Simulation summary

(112̄0) GaPbIO₆ surface [P312], 7.8 Å slab / optPBE-vdW / calculated bandgap 2.08 eV
(001) Sc₂BiO surface [P4/nmm], 8.3 Å slab / r²SCAN+rVV10 / γ_surf 0.71 J m-2